First-principles data

WMo3Te2S6 (space group P-6m2), at 300 K | r2SCAN+rVV10 | 50% thermal conductivity accumulation frequency: 99 cm^-1 | 90% thermal conductivity accumulation frequency: 149 cm^-1